First-principles data

With DFT-PBEsol, we obtain for a neutral Sn-site vacancy in SnTiMg2O6 (space group R3, rhombohedral) (40 atoms per supercell) a mean outward displacement of first-shell atoms from the defect site of 0.212 Å and a maximum host-atom displacement of 0.309 Å. Calculations on a neutral Sb antisite on the Al site (next to 2 P and 2 Sb) in Al4P3Sb (space group Amm2, orthorhombic) (32 atoms per supercell) with DFT (r2SCAN) yield a mean outward displacement of first-shell atoms from the defect site of 0.236 Å and a maximum host-atom displacement of 0.355 Å. With DFT-PBE, we obtain for a neutral In-on-Al antisite (site 3 of 3) in InAl3As4 (space group R3m) (32-atom cell) a mean outward displacement of first-shell atoms from the defect site of 0.128 Å and a maximum host-atom displacement of 0.150 Å. With DFT-PBE, we obtain for a neutral Li-site vacancy (3-fold site) in WHfLi2O6 (space group R3, rhombohedral) (40 atoms per supercell) a mean outward displacement of first-shell atoms from the defect site of 0.177 Å and a maximum host-atom displacement of 1.167 Å. With rev-vdW-DF2, we obtain for a neutral Zr vacancy in PbZrTe3 (space group R3m) (35-atom cell) a mean outward displacement of first-shell atoms from the defect site of -0.017 Å and a maximum host-atom displacement of 0.119 Å. Calculations on a neutral O-site vacancy (site 1 of 8) in Al3GaMg2O8 (space group Cm, monoclinic) (28 atoms per supercell) with DFT-PBEsol yield a mean outward displacement of first-shell atoms from the defect site of -0.009 Å and a maximum host-atom displacement of 0.187 Å. With DFT-PBEsol, we obtain for a neutral Ga-site vacancy (site 1 of 3) in AlGaN2 (space group Cm, monoclinic) (36 atoms per supercell) a mean outward displacement of first-shell atoms from the defect site of 0.168 Å and a maximum host-atom displacement of 0.185 Å. Calculations on a neutral In-site vacancy in GaInP2 (space group P3m1, trigonal) (36 atoms per supercell) with DFT (r2SCAN) yield a mean outward displacement of first-shell atoms from the defect site of -0.264 Å and a maximum host-atom displacement of 0.325 Å. With DFT-PBEsol, we obtain for a neutral Te-site vacancy in Nb5Te4 (space group I4/m, tetragonal) (27 atoms per supercell) a mean outward displacement of first-shell atoms from the defect site of -0.037 Å and a maximum host-atom displacement of 0.136 Å. Calculations on a neutral As antisite on the Al site in aluminum orthoarsenate (space group I-4, tetragonal) (30 atoms per supercell) with DFT-PBEsol yield a mean outward displacement of first-shell atoms from the defect site of 0.030 Å and a maximum host-atom displacement of 0.731 Å. Calculations on a neutral Al-site vacancy in aluminium arsenide (space group Cmc21, orthorhombic) ((10-10)-oriented, in-plane biaxial strain of -1%, supercell size 32 atoms) with DFT-PBEsol yield a mean outward displacement of first-shell atoms from the defect site of -0.283 Å and a maximum host-atom displacement of 0.299 Å. With DFT (r2SCAN), we obtain for a neutral O-site vacancy (site 3 of 4) in Ge3SiO8 (space group C2, monoclinic) (24 atoms per supercell) a mean outward displacement of first-shell atoms from the defect site of -0.288 Å and a maximum host-atom displacement of 0.499 Å. Calculations on a neutral Ge antisite on the Bi site in GeBiSbS4 (space group R3m, rhombohedral) (28 atoms per supercell) with rVV10 yield a mean outward displacement of first-shell atoms from the defect site of -0.038 Å and a maximum host-atom displacement of 0.311 Å. Calculations on a neutral Ge-site vacancy in Si4GeC3 (space group P-43m, cubic) (32 atoms per supercell) with DFT-PBE yield a mean outward displacement of first-shell atoms from the defect site of -0.119 Å and a maximum host-atom displacement of 0.119 Å. With PBE+D3(BJ), we obtain for a neutral S-site vacancy (site 3 of 4) in W3NbS8 (space group P-6m2, hexagonal) (36 atoms per supercell) a mean outward displacement of first-shell atoms from the defect site of -0.024 Å and a maximum host-atom displacement of 0.032 Å. Calculations on a neutral Sb-site vacancy (next to 3 Se and 3 Te) in Sb4SeTe5 (space group C2/m, monoclinic) (30 atoms per supercell) with PBE+D3(BJ) yield a mean outward displacement of first-shell atoms from the defect site of -0.021 Å and a maximum host-atom displacement of 0.155 Å. With DFT-PBEsol, we obtain for a neutral Mo vacancy in MoCr2Si6 (space group C222) (36-atom cell) a mean outward displacement of first-shell atoms from the defect site of -0.085 Å and a maximum host-atom displacement of 0.129 Å. With DFT-PBE, we obtain for a neutral S antisite on the Cd site (site 3 of 3) in Zn2Cd3MgS6 (space group P1, triclinic) (24 atoms per supercell) a mean outward displacement of first-shell atoms from the defect site of 0.020 Å and a maximum host-atom displacement of 0.225 Å. Calculations on a neutral Ge-on-Si antisite in GeSiCSn (space group P3m1) (36-atom cell) with DFT-PBE yield a mean outward displacement of first-shell atoms from the defect site of 0.058 Å and a maximum host-atom displacement of 0.063 Å. Calculations on a neutral Ge vacancy (site 1 of 2) in Si3CGe2 (space group P3m1) (24-atom cell) with DFT (LDA) yield a mean outward displacement of first-shell atoms from the defect site of -0.464 Å and a maximum host-atom displacement of 0.489 Å. With DFT (r2SCAN), we obtain for a neutral Ru antisite on the Li site in Zn2RuLi (space group Fm-3m, cubic) (32 atoms per supercell) a mean outward displacement of first-shell atoms from the defect site of -0.002 Å and a maximum host-atom displacement of 0.040 Å. With DFT-PBEsol, we obtain for a neutral Pb antisite on the Te site (site 2 of 2) in Pb2SeTe (space group P-1, triclinic) (24 atoms per supercell) a mean outward displacement of first-shell atoms from the defect site of -0.051 Å and a maximum host-atom displacement of 0.071 Å. Calculations on a neutral O-site vacancy (site 4 of 6) in Zr3HfO8 (space group Amm2, orthorhombic) (24 atoms per supercell) with DFT-PBEsol yield a mean outward displacement of first-shell atoms from the defect site of -0.043 Å and a maximum host-atom displacement of 0.100 Å. With DFT-PBEsol, we obtain for a neutral Sn-on-Si antisite in Sn2GeSi (space group R3m) (28-atom cell) a mean outward displacement of first-shell atoms from the defect site of 0.164 Å and a maximum host-atom displacement of 0.169 Å.